crystal & symmetry & system & method & remark & result & lab value \\
\hline
carbon bisulfide (CS$_{2}$) & P4$_{2}$/mnm & external pressure of 0.5 GPa & PET-OMAD-S+D3(BJ) (machine-learned potential) & - & G$_{H}$ 4.14 GPa; VRH Young's modulus 10.92 GPa; single-crystal elastic constant C11 11.49 GPa; single-crystal elastic constant C12 8.01 GPa; single-crystal elastic constant C13 9.10 GPa; single-crystal elastic constant C33 18.98 GPa & - \\
Ag3 Ba2 Sn3 Sr1 Y3 & Imm2 & - & HSE12 & - & computed energy gap 0.00 eV & - \\
PtHgF6 & R-3 & - & DFT-r2SCAN & - & single-crystal elastic constant C33 56.15 GPa; single-crystal elastic constant C44 21.32 GPa; Poisson's ratio (Hill) 0.366; isotropic aggregate V$_{P}$ 2.667 km/s & - \\
Cs2 Hf1 Na2 Se4 & C222 & with the lattice vectors of Cs$_{2}$Ag$_{2}$HfSe$_{4}$ & DFT-HSE06 & - & computed energy gap 3.37 eV & - \\
HfN & P63/mmc & -2.25% uniaxial strain along [0001], other dimensions held & DFT-HSE06 & - & computed energy gap 0.00 eV & unstrained HfN (Fm-3m): band gap 0 eV (a metal, no gap) \\
Au5 Mn1 & Pmmn & spin-restricted & DFT-PBEsol & doubtful: it relaxed to a cell whose proportions differ from the given one's by over 8% & volume per atom 16.1 Å3/atom & - \\
Ag3 Co2 In1 Ru4 & Amm2 & - & DFT-HSE06 & - & magnetic moment 1.17 Bohr magnetons per atom & - \\
Al1 Bi1 Ca2 O6 & R3 & - & SCAN+rVV10 & doubtful & volume per atom 11.7 Å3/atom & - \\
Fe2Pt3Ni2 & Cm & - & DFT-r2SCAN & doubtful: it includes the strain energy of another functional's geometry & E$_{form}$ -0.15 eV per atom & - \\
Cs1 O4 Rb2 Rh1 & I-4m2 & - & PBEsol+SOC & - & magnetic moment 0.25 Bohr magnetons per atom & - \\
Lu3Si5N9O & Pbcm & - & DFT-PBEsol & - & direction-averaged hole mass m$_{h}$ (harmonic mean) 0.952 m_e; G$_{H}$ 110.6 GPa; VRH Young's modulus 275.6 GPa; Poisson's ratio (Hill) 0.246; isotropic aggregate V$_{P}$ 7.130 km/s & - \\
Fe4 Mn1 Pt15 & P4/mmm & - & PET-OMat-S (machine-learned potential) & - & bulk modulus K 201 GPa & - \\
xenon (Xe) & Fm-3m & - & LDA (VWN) & - & computed energy gap 5.81 eV & Xe (solid, Fm-3m): band gap 9.28 eV (exciton absorption spectrum) \\
LaRu12 & I4/mmm & - & DFT-PBEsol & - & volume per atom 15.0 Å3/atom & - \\
Ta11W & Cmmm & - & PET-OMAD-S (machine-learned potential) & - & G$_{H}$ 30.06 GPa; VRH Young's modulus 85.48 GPa; Poisson's ratio (Hill) 0.422; isotropic aggregate V$_{P}$ 3.596 km/s; isotropic aggregate V$_{S}$ 1.321 km/s; Debye temperature Θ$_{D}$ from the average sound velocity 172.1 K & - \\
Cs2 F6 Li1 N1 & Fm-3m & - & GW (G0W0@PBEsol) & - & computed energy gap 5.11 eV & - \\
Ge3 Se1 & Cmcm & - & DFT-PBEsol & - & E$_{form}$ 0.14 eV per atom & - \\
C16H16N2S4 & P-1 & - & DFT-r2SCAN & doubtful & direction-averaged hole mass m$_{h}$ (harmonic mean) 6.391 m_e & - \\
Al2 O7 Si2 & P2$_{1}$/m & - & SevenNet-0 (machine-learned potential) & - & bulk modulus K 107 GPa & - \\
Co6 Nb6 Ta1 & R-3m & biaxially strained by +0.75% in the (10-10) plane & DFT-PBEsol & - & volume per atom 13.9 Å3/atom & - \\
Ta5 W3 & R32 & +2% axial strain along [0001] at fixed cross-section & vdW-DF-C09 & - & electronic DOS in a window of about ±0.2 eV centered on the Fermi energy 1.112 states/eV per atom & - \\
B4 Nb3 & Immm & sheared by +4.5% between the [010] and [100] axes & vdW-DF-cx & - & computed energy gap 0.00 eV & unstrained B4 Nb3 (Immm): band gap 0 eV (metallic, no gap) \\
Co1 La1 Y1 & Immm & - & PET-OMat-S (machine-learned potential) & - & volume per atom 26.2 Å3/atom & - \\
Fe1 Zn7 & Fm-3m & - & DFT-r2SCAN & doubtful & volume per atom 13.6 Å3/atom & - \\
L12 TiIr3 & Pm-3m & at 8 GPa & PBEsol+DMFT & - & largest local d moment surviving at long times in the paramagnet 0.035 μ_B; maximum short-time (τ = 0) d-shell moment 1.568 μ_B; quasiparticle mass enhancement 1.014 & - \\
In2 N5 Sc3 & R3m & - & DFT-r2SCAN & - & direction-averaged hole mass m$_{h}$ (harmonic mean) 0.511 m_e & - \\
Cu3 Hf2 Ti2 & P3m1 & - & HISS & - & computed energy gap 0.00 eV & - \\
Ge3 Si1 & P2$_{1}$/m & biaxially strained by +1% in the (001) plane & CHGNet 0.3.0 (machine-learned potential) & - & lowest zone-center optical phonon frequency (negative if imaginary) 16.37 1/cm & - \\
Pb4 Se5 Sn2 Te1 & P3m1 & - & PET-OMAD-S (machine-learned potential) & - & volume per atom 28.5 Å3/atom & - \\
BaSr4Sc & Amm2 & - & DFT-r2SCAN & - & volume per atom 49.8 Å3/atom & - \\
Ag1 Ca1 Sc1 Te3 & Cmcm & - & TASK & - & direction-averaged hole mass m$_{h}$ (harmonic mean) 0.324 m_e & - \\
Al1 Au2 Li1 & Fm-3m & - & PET-OMAD-S (machine-learned potential) & - & bulk modulus K 103 GPa & - \\